r2SCAN+D3(BJ) run on La2VIr4Si3 (space group P-4m2), neutral Ir interstitial, 30-atom cell (remark: doubtful: the cells may be in different spin or electronic states, so their differences needn't come from the stated change) finished: spin polarisation near the Fermi level = -1.15 %, net spin moment of the cell = 1.441 μB
r2SCAN+rVV10 run on triclinic Al6Co3RhRu2 (space group P1), Co-site Ga (site 1 of 3), 1 in 9 (remark: doubtful) finished: spin polarisation near the Fermi level = 5.57 %, net spin moment of the cell = 1.494 μB, largest spin moment on one atom = 0.901 μB
DFT-HSE06 run on CeCu2In (space group Fm-3m), Ag substituting for Cu, 1 in 16 (remark: doubtful) finished: spin polarisation near the Fermi level = -2.97 %, net spin moment of the cell = 8.427 μB, largest spin moment on one atom = 0.961 μB
DFT-PBEsol run on tetragonal MnNi2 (space group I4_1/amd), (101) surface plane, 10.4 Å film (remark: doubtful) finished: spin polarisation near the Fermi level = 21.04 %
v2-sregTM run on NaOsOCl4 (space group C2/m) (remark: doubtful) finished: spin polarisation near the Fermi level = -57.26 %, largest spin moment on one atom = 0.624 μB
DFT-PBEsol run on monoclinic CoCu7 (space group P2_1/m), (010) surface plane, 5.0 Å film (remark: doubtful) finished: spin polarisation near the Fermi level = -37.26 %
TM run on hexagonal S8Ta2VW (space group P-6m2) finished: spin polarisation near the Fermi level = -12.87 %, largest spin moment on one atom = 0.896 μB
DFT-r2SCAN run on Fe10CoPd (space group C2/m) finished: spin polarisation near the Fermi level = -52.03 %, shear modulus (Hill average) = 73.88 GPa, Young's modulus (Hill average) = 194.1 GPa, largest spin moment on one atom = 3.019 μB, energy of mixing from Fe5Co and Fe5Pd in the Cmmm structure = 3.316 meV/atom, Poisson's ratio (Hill average) = 0.313
mBEEF run on tetragonal NiAl2O4 (nickel aluminate) (space group I4_1/amd) finished: spin polarisation near the Fermi level = -100 %
DFT-PBEsol run on EuIrSn2 (space group Cmcm), (001) surface, 7.5 Å film finished: spin polarisation near the Fermi level = 52.23 %, largest spin moment on one atom = 6.747 μB
HISS run on TiRu2IrCo4 (space group C2/m), Fe substituting for Co (site 1 of 3), 1 in 16 finished: spin polarisation near the Fermi level = 15.66 %, largest spin moment on one atom = 3.095 μB
BEEF-vdW run on tetragonal GeNi8 (space group I4/mmm) (remark: doubtful: the average over energy may be far from the value at the Fermi level itself, and can even change the other way) finished: spin polarisation near the Fermi level = -37.52 %
DFT-r2SCAN run on Ti2Ta2Co (space group I4/mmm), neutral Co-on-Ta antisite, 25-atom cell finished: spin polarisation near the Fermi level = 13.06 %, largest spin moment on one atom = 1.485 μB
DFT-r2SCAN run on rhombohedral O4PuSr (space group R-3m), O-site N (4-fold site), 1 in 16 (remark: doubtful) finished: spin polarisation near the Fermi level = 98.74 %
GAM run on CaCoMnGe2 (space group I-4m2), (100) surface, 5.9 Å film (remark: doubtful) finished: spin polarisation near the Fermi level = -26.94 %
DFT-r2SCAN run on tetragonal Co2GeMg2 (space group P4/mbm), Ge-site In, 25% In (remark: doubtful) finished: spin polarisation near the Fermi level = -5.28 %, net spin moment of the cell = 3.229 μB, largest spin moment on one atom = 0.520 μB